r²SCAN+rVV10 gives single Ga atom on freestanding pristine monolayer 1H-WSe2 (in its most strongly bound position) a distance of the atom from the monolayer mid-plane of 3.84 Å, a Bader effective charge of Ga, positive for electron loss of 0.40 e, a Ga magnetic moment (Hirshfeld) of 0.33 μ_B, a total magnetization of 1 μ_B and a shortest Ga-Se distance of 2.76 Å. r²SCAN+rVV10 predicts that one Zn atom on free-standing monolayer 1H-MoS2 with O in place of both S atoms of one column (at the transition state for passing through) has a distance of the atom from the monolayer mid-plane of 0.00 Å, a Bader effective charge of Zn, positive for electron loss of 0.73 e, a Zn magnetic moment (Hirshfeld) of 0.00 μ_B, a total magnetization of 0.0 μ_B, a shortest Zn-O distance of 1.98 Å and a shortest Zn-Mo distance of 2.39 Å. r²SCAN+rVV10 predicts that Ca adatom on freestanding 1H-MoS2 (monolayer) with one Mo atom substituted by Re (at the highest point of the minimum-energy path through the sheet) has a distance of the atom from the monolayer mid-plane of 0.00 Å, a Bader effective charge of Ca, positive for electron loss of 1.22 e, a Ca magnetic moment (Hirshfeld) of 0.11 μ_B, a total magnetization of 1 μ_B, a shortest Ca-Re distance of 2.44 Å and a shortest Ca-S distance of 2.46 Å. r²SCAN+rVV10 predicts that one Cs atom on free-standing monolayer 1T-ZrS2 with two S vacancies, one in each face and as close as they can be (at the transition state for passing through) has a distance of the atom from the monolayer mid-plane of 0.10 Å, a Bader effective charge of Cs, positive for electron loss of 0.75 e, a Cs magnetic moment (Hirshfeld) of 0.01 μ_B, a total magnetization of 1 μ_B, a shortest Cs-S distance of 3.08 Å and a shortest Cs-Zr distance of 3.29 Å. r²SCAN+rVV10 gives one O atom on free-standing pristine monolayer 1H-WSe2 (where it lands) a guest–midplane distance of 3.18 Å, a Bader net charge Q_O of -0.93 e, an atomic magnetic moment of O, integrated over the PAW sphere of 0.00 μ_B, a shortest distance between the guest O and the Se atoms of the sheet of 1.66 Å, a largest sheet-atom displacement of 0.16 Å and a total spin moment M_s of 0.00 μ_B. r²SCAN+rVV10 gives one Sb atom on substrate-free monolayer 1H-MoTe2 with one vacant Mo site (in its adsorbed configuration) (remark: this method missed its lab check) a distance of the atom from the monolayer mid-plane of 2.88 Å. r²SCAN+rVV10 predicts that a single Se atom on a pristine freestanding 1H-MoS2 monolayer (in the landing configuration) has a guest–midplane distance of 3.61 Å, a Bader net charge Q_Se of -0.05 e, an atomic magnetic moment of Se, integrated over the PAW sphere of 0.00 μ_B, a shortest distance between the guest Se and the S atoms of the sheet of 2.08 Å, a largest sheet-atom displacement of 0.04 Å and a total spin moment M_s of 0.00 μ_B. r²SCAN+rVV10 predicts that one Se atom on suspended single-layer hexagonal BN containing a one-ring (six-atom) vacancy with 6 edge atoms each passivated by a single H (in the landing configuration) has a guest–midplane distance of 2.09 Å, a Bader net charge Q_Se of -0.21 e, an atomic magnetic moment of Se, integrated over the PAW sphere of 0.00 μ_B, a shortest distance between the guest Se and the N atoms of the sheet of 2.01 Å, a largest sheet-atom displacement of 0.23 Å and a total spin moment M_s of 0.00 μ_B. r²SCAN+rVV10 predicts that lone In adatom on a suspended 1H-MoS2 sheet, one layer thick, strained 4% in biaxial tension, with two nearest S vacancies on opposite surfaces (in its adsorbed configuration) (remark: this method missed its lab check) has a distance of the atom from the monolayer mid-plane of 2.88 Å. r²SCAN+rVV10 gives one Se atom on free-standing monolayer 1H-WS2 with two S vacancies, one in each face and as close as they can be (in the landing configuration) a guest–midplane distance of 1.84 Å, a Bader net charge Q_Se of -0.50 e, an atomic magnetic moment of Se, integrated over the PAW sphere of 0.00 μ_B, a shortest distance between the guest Se and the W atoms of the sheet of 2.51 Å, a largest sheet-atom displacement of 0.17 Å and a total spin moment M_s of 0.00 μ_B. r²SCAN+rVV10 predicts that one Pt atom on free-standing monolayer 1H-MoS2 with two S vacancies, one in each face and as close as they can be, at 4% biaxial tension (at the transition state for passing through) has a distance of the atom from the monolayer mid-plane of 1.22 Å, a Bader effective charge of Pt, positive for electron loss of -0.67 e, a shortest Pt-Mo distance of 2.49 Å and an E_def(sheet) of 1.19 eV. r²SCAN+rVV10 gives one V atom on free-standing monolayer 1T-TiS2 with two S vacancies, one in each face and as close as they can be (at its deepest site) (remark: a lower state that displaces an atom of the sheet isn't counted) a distance of the atom from the monolayer mid-plane of 1.23 Å, a Bader effective charge of V, positive for electron loss of 1.21 e, a shortest V-S distance of 2.26 Å and a shortest V-Ti distance of 2.63 Å. r²SCAN+rVV10 predicts that single Y atom on freestanding 1H-MoSe2 monolayer with two adjacent Se column vacancies (four Se atoms missing) (in its most strongly bound position) has a distance of the atom from the monolayer mid-plane of 2.39 Å, a Bader effective charge of Y, positive for electron loss of 1.73 e, an Y magnetic moment (Hirshfeld) of 0.01 μ_B, a total magnetization of 1 μ_B, a shortest Y-Se distance of 2.71 Å and a shortest Y-Mo distance of 2.90 Å. r²SCAN+rVV10 gives one S atom on free-standing graphene with a Stone-Wales defect (saddle-point configuration for penetration) (remark: bonds of the sheet break open; the atom heals the defect) a guest–midplane distance of 1.37 Å, a Bader net charge Q_S of 0.39 e, an atomic magnetic moment of S, integrated over the PAW sphere of 0.03 μ_B, a shortest distance between the guest S and the C atoms of the sheet of 1.72 Å, a largest sheet-atom displacement of 2.30 Å and a sheet distortion energy ΔE_dist of 7.84 eV. r²SCAN+rVV10 predicts that one S atom on free-standing monolayer 1H-MoS2 with two S vacancies, one in each face and as close as they can be (in the landing configuration) has a guest–midplane distance of 1.62 Å, a Bader net charge Q_S of -0.67 e, an atomic magnetic moment of S, integrated over the PAW sphere of 0.00 μ_B, a shortest distance between the guest S and the Mo atoms of the sheet of 2.37 Å, a largest sheet-atom displacement of 0.16 Å and a total spin moment M_s of 0.00 μ_B. r²SCAN+rVV10 predicts that free-standing defect-free H-phase WSe2 monolayer with one Pt adatom, at 6% biaxial tensile strain (in its most strongly bound position) has a distance of the atom from the monolayer mid-plane of 0.00 Å, a Bader effective charge of Pt, positive for electron loss of -0.28 e, a Pt magnetic moment (Hirshfeld) of 0.01 μ_B, a total magnetization of 0.0 μ_B, a shortest Pt-Se distance of 2.43 Å and a shortest Pt-W distance of 2.58 Å. r²SCAN+rVV10 gives one F atom on freestanding graphene bearing a divacancy whose 4 pore-rim carbon atoms have been exchanged for O (saddle-point configuration for penetration) a guest–midplane distance of 0.00 Å, a Bader net charge Q_F of -0.54 e, an atomic magnetic moment of F, integrated over the PAW sphere of 0.34 μ_B, a shortest distance between the guest F and the O atoms of the sheet of 2.12 Å, a largest sheet-atom displacement of 0.61 Å and a sheet distortion energy ΔE_dist of 1.12 eV.